{"compound": "Zr5S2", "space_group": "C2/c", "system": "(001) surface, 15.9 Å film", "method": "DFT (LDA)", "workfunction [eV]": 3.8}
{"compound": "TiSn4S5Se5", "system": "Bi substituting for S (site 1 of 5) in a sheet, 1 in 10", "method": "hybrid DFT (HSE06)", "remark": "doubtful", "workfunction [eV]": 4.9}